DFT results

DFT-HSE06 predicts that PbCd₃SeTe₃ in Pmm2 has a calculated widest gap near the Fermi level of 1.701 eV and a calculated gap between filled and empty levels of 1.701 eV.

SOGGA gives a (101̄0)-oriented YNi₂Ge surface in P6₃/mmc (10.5 Å thick) a density of states within about 0.2 eV of the Fermi level of 0.711 states/eV per atom.

DFT-HSE06 gives a (110)-oriented Hf₅MoFe₄ surface in P4/mmm (8.8 Å thick) a magnetic moment of 0.68 μB/atom.

DFT-PBEsol gives a F substitutional on O (F(O)) (next to 2 Cr, 1 Sc and 1 Zn) in ScZnCrO₄ in Imma (1 out of 16) (remark: doubtful) a net spin moment of the cell of 0.004 μB and a largest spin moment on one atom of 2.617 μB.

DFT-PBEsol predicts that a neutral Ga vacancy defect (Vac(Ga)) (8-fold site) in SrAu₆Ga₄ in P6̄m2 (relative to the pure elements, supercell of 33 atoms) has a formation energy of 1.22 eV.

PET-OMat-S (machine-learned potential) gives a Te substitutional on S (Te(S)) (next to 2 Au) in LaAuS₂ in Pc (1 out of 16) a substitution energy of 0.78 eV.

DFT-HSE06 gives a (110)-oriented MgSc₄Ag surface in P4/mmm (9.2 Å thick) (remark: doubtful: it includes the strain energy of another functional's geometry) a surface energy of 1.03 J/m2.

DFT-r2SCAN predicts that the (010) surface of WPt5 in Cmmm (17.6 Å film) has a density of states within about 0.2 eV of the Fermi level of 0.983 states/eV per atom.

SG4 predicts that a (110)-oriented TaMo surface in P4mm (9.0 Å thick) has a density of states within about 0.2 eV of the Fermi level of 0.878 states/eV per atom.

DFT-PBEsol gives a (001)-oriented film of FeCoNi (approximately 11 Å thick, indexed in the ordered unit cell, with Al on the outermost Fe sites) a spin polarisation near the Fermi level of -48.09 % and a largest spin moment on one atom of 2.450 μB.

DFT-r2SCAN predicts that a (001)-oriented Zr₂Ti₂C₃ surface in C2/m (5.3 Å thick) has a mean distance to the nearest neighbour of 2.129 Å, a distance between the film's outermost nuclei of 3.537 Å and a shortest distance between two atoms of 2.066 Å.

MACE-MPA-0 (machine-learned potential) predicts that Mg2GaAlIn2O8 in Cm has a volume of 11.6 Å³/atom.